With r2SCAN meta-GGA, we obtain for the (O$_{\mathrm{i}}$ + C$_{\mathrm{Si}}$) complex in c-Si (charge 0, Cs symmetry) a mean distance from O to 2 Si neighbours (for the defect's O, 64-site cell, one k-point) of 1.618 Å, a mean distance from C to 4 Si neighbours (for the defect's C, 64-site cell, one k-point) of 2.004 Å and a net spin moment of 0 μB.
With r2SCAN meta-GGA, we obtain for the (O$_{\mathrm{N}}$ + Mg$_{\mathrm{Si}}$) complex in beta-Si$_3$N$_4$ in P6$_3$/m, No. 176 (charge -1, Cs symmetry) a mean distance from O to 2 Si neighbours (for the defect's O) of 1.686 Å and a net spin moment of 0 μB.